First-principles data

DFT-HSE06 run on Pd2Au2Ag3(110) (space group C2/m, No. 12), 11.0 Å film finished: computed energy gap = 0.00 eV
DFT-r2SCAN run on PbCd3S4 (space group Cm, No. 8) finished: orientationally averaged effective hole mass (harmonic average) = 0.924 m₀, polycrystalline shear modulus in the Voigt-Reuss-Hill approximation = 11.87 GPa, E_VRH = 32.15 GPa, Hill-averaged Poisson ratio = 0.354, polycrystalline P-wave velocity = 3.131 km/s, shear sound speed (polycrystalline) = 1.489 km/s
DFT-r2SCAN run on La3Ga (space group P63/mmc, No. 194), Si atom occupying a Ga lattice site, 1 in 6 finished: substitution energy E_sub = -0.16 eV
EAM (force field) run on PdAuCu3 (space group C2/c), (001) surface, 6.5 Å film finished: specific surface energy = 1.40 J m⁻²
DFT-r2SCAN run on ordered KCaAs0.75P0.25 (space group I4mm, No. 107) (remark: doubtful) finished: orientationally averaged effective hole mass (harmonic average) = 1.528 m₀
HISS+SOC run on Y5TiN6(010) (space group C2/m, No. 12), 15.1 Å film (remark: doubtful: it includes the strain energy of another functional's geometry) finished: specific surface energy = 1.99 J m⁻²
DFT (LDA) run on SrH2S2 (space group P-3m1, No. 164), two-dimensional (2D) nanosheet, 1 layer finished: E_vac − E_CBM = 1.67 eV
DFT-HSE06 run on RhPdNiAl (space group F-43m, No. 216) (remark: doubtful: the run may have ended in a false, metastable or unconverged electronic or spin state) finished: electronic DOS in a window of about ±0.2 eV centered on the Fermi energy = 0.624 states/eV per atom, spin polarization ratio near the Fermi energy = -80.84 %, largest single-site spin moment (m_max) = 1.104 Bohr magnetons
DFT-r2SCAN run on ZrTaIr6 (space group P4/mmm, No. 123), neutral Zr on the Ir site (site 1 of 2), 32-atom cell, from the pure elements finished: formation energy = 1.05 eV
DFT-HSE06 run on Ge4Si3 (space group I-4m2, No. 119), neutral Ge vacancy defect (site 5 of 5), 70-atom cell, Si-rich (remark: doubtful: it includes the strain energy of another functional's geometry) finished: formation energy = 3.11 eV
DFT-PBEsol run on ZrPt7Si2(100) (space group I4/mmm, No. 139), 6.0 Å film finished: electronic DOS in a window of about ±0.2 eV centered on the Fermi energy = 0.603 states/eV per atom
DFT (LDA) run on TeS (space group C2) (remark: doubtful: it relaxed to a cell whose proportions differ from the given one's by over 8%) finished: V/N = 25.6 Å3/atom
optB86b-vdW run on VPd (space group P4/nmm, No. 129) (remark: doubtful) finished: mean carrier speed at the Fermi energy = 2.781 10⁵ m/s
TM run on SrCuCo2F8 (space group Cmmm, No. 65) finished: largest single-site spin moment (m_max) = 2.817 Bohr magnetons
PET-OMAD-S (machine-learned potential) run on TaNbC (space group P3m1, No. 156) finished: enthalpy of formation = -0.60 eV atom⁻¹
DFT-PBEsol run on MgP2 (space group Pna21, No. 33), Se atom occupying a P lattice site (site 2 of 2), 1 in 16 finished: computed largest Eg near the Fermi energy = 0.489 eV, computed E_gap (HOMO-LUMO) = 0.000 eV
optB88-vdW run on Al2O3(100) (space group Cmc21, No. 36), 19.4 Å film finished: ionisation energy = 8.81 eV
DFT-HSE06 run on NiRhF6 (space group P312, No. 149), neutral F vacancy defect, 24-atom cell, from the pure elements (remark: doubtful: it includes the strain energy of another functional's geometry) finished: formation energy = 2.81 eV
DFT-HSE06 run on ordered In0.6Al0.4P (space group Cm, No. 8) finished: cell parameter a = 13.42 Å, cell parameter along the b axis = 4.045 Å, c = 9.913 Å, D_calc = 3.921 g/cm3, mean distance to the closest neighbouring atom = 2.421 Å, β (conventional cell) = 119.5 degrees
PBEsol+SOC run on Nd2O2S(11-20) (space group P-3m1, No. 164), 3.9 Å film finished: ionisation energy = 3.40 eV
HISS run on La2Ag2Sn3 (space group P21/m, No. 11), neutral La vacancy defect (12-fold site), 28-atom cell finished: electronic DOS in a window of about ±0.4 eV centered on the Fermi energy = 0.279 states/eV per atom
MGGAC run on L12 FePd3, Ta atom occupying a Pd lattice site, 1 in 24 (remark: doubtful) finished: total spin magnetic moment of the cell = 31.98 Bohr magnetons
PET-OMat-S (machine-learned potential) run on TaMoSiC3 (space group P3m1), Ge substituting for C (next to 3 Mo and 1 Ta), 1 in 12 finished: substitution energy E_sub = 0.92 eV
DFT-PBEsol run on Li2YLuF8 (space group I-4, No. 82) finished: bulk modulus B0 = 88 GPa
DFT-HSE06 run on LaNb2O6(110) (space group C2/m, No. 12), 7.3 Å film finished: E_vac − E_CBM = 2.84 eV
DFT-PBEsol run on CaRhGeSi2 (space group I4mm, No. 107) finished: electronic DOS in a window of about ±0.2 eV centered on the Fermi energy = 0.387 states/eV per atom
DFT-r2SCAN run on Mo3MnGa2C2 (space group P3m1, No. 156) finished: cell parameter a = 3.024 Å, c = 12.93 Å
DFT-HSE06 run on 6H-ZnS (space group P63mc), As substituting for Zn (site 2 of 3), 1 in 24 finished: computed largest Eg near the Fermi energy = 1.387 eV, computed E_gap (HOMO-LUMO) = 0.262 eV, total spin magnetic moment of the cell = 1 Bohr magnetons, largest single-site spin moment (m_max) = 0.342 Bohr magnetons; vs lab value: undoped ZnS (6H, P63mc): band gap 3.84 eV
r2SCAN+rVV10 run on Rh2PdSb (space group I4/mmm, No. 139), Pt atom occupying a Rh lattice site, 1 in 16 finished: electronic DOS in a window of about ±0.4 eV centered on the Fermi energy = 0.855 states/eV per atom
DFT-r2SCAN run on ScTiCo2(110) (space group P4/mmm, No. 123), 4.2 Å film (remark: doubtful) finished: mean distance to the closest neighbouring atom = 2.409 Å, slab thickness between the outermost nuclei = 2.484 Å, shortest interatomic contact = 2.338 Å
rMS-RPBEl run on SrGaP(110) (space group Pnma, No. 62), 7.7 Å film (remark: doubtful: it includes the strain energy of another functional's geometry) finished: specific surface energy = 0.68 J m⁻²
rev-vdW-DF2 run on AlTaSe2S2 (space group P-1, No. 2) finished: enthalpy of formation = -0.90 eV atom⁻¹